Calculated properties

| Crystal | System | Method | Remark | Quadrupole coupling C_Q of ¹⁷O [MHz] |
|---|---|---|---|---|
| amorphous InGaZnO₄ cooled from the melt at 3 K/ps | O atom (bonded to 2 In and 1 Ga; 2.77 Å from the defect) at interstitial H (charge +1; as a hydroxyl; nearest metals Zn at 2.3 Å, Ga at 2.4 Å, Zn at 2.4 Å, In at 2.6 Å and Zn at 2.7 Å) | HSE06 on r2SCAN geometries | such values missed their lab check; a learned potential made the glass | 4.47 |